Simulation summary

* clean Ge(100)-p(2×2) with buckled dimers, Ta atom (bonded to 5 Cl, and to Ge of the surface) of intact adsorbed TaCl5, coverage 0.78 per nm²: r2SCAN+rVV10 min. Ta-Cl bond distance 2.26 Å, largest bond length d(Ta–Cl) 2.67 Å, d(Ta–Ge_surf) 2.73 Å, height above the topmost non-hydrogen atom of the adsorbate-free surface 2.3 Å
* pristine Pt(111), Ta atom (in Cl4Ta; bonded to 4 Cl, and to 3 Pt of the surface) of the adsorbed product of the step TaCl5 → TaCl4* + Cl*, coverage 0.94 per nm²: r2SCAN+rVV10 (remark: the program warned about the relaxation's electronic state; the product may have lower forms) min. Ta-Cl bond distance 2.31 Å, largest bond length d(Ta–Cl) 2.54 Å, minimum adsorbate–substrate bond length d(Ta–Pt) 2.59 Å, Ta-Pt bond length to surface (max) 2.91 Å, height above the topmost non-hydrogen atom of the adsorbate-free surface 2.3 Å